{"formula": "Si0.5Ge0.5(100)-2×1 surface with one hydrogen atom bonded to each end of every dimer", "case": "BCl3 adsorbed, 1.22 nm² cell", "xc": "r²SCAN+rVV10", "remark": "not checked against measurements; one random arrangement of the alloy", "molecular adsorption energy (negative if bound) [eV]": -0.29}
{"formula": "β-Si3N4(0001) with 6.0 OH and 6.0 NH per nm²", "case": "butanethiol adsorbed, 1.50 nm² cell", "xc": "HSE06-D3(BJ)//r²SCAN+rVV10", "remark": "not checked against measurements; the slab has a lower form", "molecular adsorption energy (negative if bound) [eV]": -0.64}
{"formula": "amorphous SiO2 with 4.1 OH per nm²", "case": "HfCl4 adsorbed on a full inhibitor layer of (3-aminopropyl)triethoxysilane (bound by APTES + H* → SiC7H18NO2* + C2H6O; 1.4 per nm²), 1.45 nm² cell", "xc": "rev-vdW-DF2//r²SCAN+rVV10", "remark": "not checked against measurements; one patch of a glass that a learned potential made; the slab has a lower form", "molecular adsorption energy (negative if bound) [eV]": -0.64}
{"formula": "Cu2O(100) with 5.6 bridging OH/nm² (model of native copper oxide)", "case": "(2,4-dimethylpentadienyl)(ethylcyclopentadienyl)ruthenium adsorbed, 1.43 nm² cell", "xc": "optB88-vdW//r²SCAN+rVV10", "remark": "not checked against measurements; crowded by its periodic images", "molecular adsorption energy (negative if bound) [eV]": -1.18}
{"formula": "clean Ru(0001)", "case": "H2 adsorbed on a full inhibitor layer of butanal (bound by butanal → C4H7O* + ½ H2; 3.8 per nm²), 1.57 nm² cell", "xc": "r²SCAN+rVV10", "remark": "this method missed its lab check on layers' densities and losses; includes a rearrangement of the surface; the adsorbed molecule has a nearly broken bond", "molecular adsorption energy (negative if bound) [eV]": -0.37}
{"formula": "TiN(100) (clean surface)", "case": "bis(ethylcyclopentadienyl)ruthenium adsorbed on a full inhibitor layer of hexanethiol (bound by HexSH → C6H13S* + ½ H2; 5.6 per nm²), 1.78 nm² cell", "xc": "optB88-vdW//r²SCAN+rVV10", "remark": "not checked against measurements; its electronic state is in doubt", "molecular adsorption energy (negative if bound) [eV]": -0.66}
{"formula": "amorphous MoO3 slab with a surface OH density of 4.1 per nm², modeling the native oxide on molybdenum", "case": "tetrakis(dimethylamido)hafnium adsorbed on a full inhibitor layer of aniline (bound by aniline + OH* → C6H6N* + H2O; 2.7 per nm²), 1.46 nm² cell", "xc": "HSE06-D3(BJ)//r²SCAN+rVV10", "remark": "not checked against measurements; one patch of a glass that a learned potential made", "molecular adsorption energy (negative if bound) [eV]": -1.97}
{"formula": "disordered RuO2 layer on Ru(0001), with 3.8 OH per nm² (a model of ruthenium's native oxide)", "case": "MoOCl4 adsorbed, 1.57 nm² cell", "xc": "rev-vdW-DF2//r²SCAN+rVV10", "remark": "not checked against measurements; includes a rearrangement of the surface; its electronic state is in doubt; one patch of a glass that a learned potential made", "molecular adsorption energy (negative if bound) [eV]": -1.90}
{"formula": "amorphous TiO2 with 4.1 OH per 100 Å² of surface", "case": "MoF6 adsorbed, 1.46 nm² cell", "xc": "rev-vdW-DF2//r²SCAN+rVV10", "remark": "not checked against measurements; one patch of a glass that a learned potential made", "molecular adsorption energy (negative if bound) [eV]": -0.62}
{"formula": "clean Cu(111)", "case": "dichlorobis(cyclopentadienyl)hafnium adsorbed on a full inhibitor layer of aniline (bound by aniline → C6H6N* + ½ H2; 5.4 per nm²), less one molecule per cell,, 1.48 nm² cell", "xc": "optB88-vdW//r²SCAN+rVV10", "remark": "not checked against measurements", "molecular adsorption energy (negative if bound) [eV]": -0.83}
{"formula": "clean Si(100)-p(2×2) with buckled dimers", "case": "(tert-butyl)phosphine adsorbed, 1.18 nm² cell", "xc": "r²SCAN+rVV10", "molecular adsorption energy (negative if bound) [eV]": -1.79}
{"formula": "bare TiSi2(001) in the C54 phase", "case": "MoO2Cl2 adsorbed on a full inhibitor layer of pyridine (bound by pyridine → C5H4N* + H*; 3.8 per nm²), 1.57 nm² cell", "xc": "rev-vdW-DF2//r²SCAN+rVV10", "remark": "not checked against measurements; it binds more strongly between the inhibitors; the adsorbed precursor is ionized, so this holds only at about one per cell; the slab has a lower form", "molecular adsorption energy (negative if bound) [eV]": -1.08}
{"formula": "clean Mo(110)", "case": "Mo(CO)6 adsorbed on a full inhibitor layer of pivalic acid (bound by tBuCOOH → C5H9O* + O* + ½ H2; 2.6 per nm²), less one molecule per cell,, 1.54 nm² cell", "xc": "r²SCAN+rVV10", "remark": "not checked against measurements", "molecular adsorption energy (negative if bound) [eV]": -0.84}
{"formula": "amorphous WO3 with 4.1 × 10¹⁴ OH/cm² (model of W native oxide)", "case": "methoxo(methyl)bis(methylcyclopentadienyl)hafnium adsorbed, 1.46 nm² cell", "xc": "rev-vdW-DF2//r²SCAN+rVV10", "remark": "not checked against measurements; one patch of a glass that a learned potential made", "molecular adsorption energy (negative if bound) [eV]": -1.17}
{"formula": "amorphous Al2O3 with 7.2 OH per 100 Å² of surface", "case": "bis(ethylcyclopentadienyl)ruthenium adsorbed on a full inhibitor layer of butylphosphonic acid (bound by BuPO3H2 + OH* → PC4H10O3* + H2O; 5.4 per nm²), 1.11 nm² cell", "xc": "optB88-vdW//r²SCAN+rVV10", "remark": "not checked against measurements; one patch of a glass that a learned potential made; the reference layer relaxed to a lower form; the slab has a lower form", "molecular adsorption energy (negative if bound) [eV]": -0.99}
{"formula": "OH-terminated monoclinic HfO2(-111) (2.3 terminal and 2.3 bridging OH nm⁻²)", "case": "tetrakis(dimethylamido)hafnium adsorbed, 1.31 nm² cell", "xc": "ωB97M-V//r²SCAN+rVV10", "remark": "not checked against measurements", "molecular adsorption energy (negative if bound) [eV]": -3.34}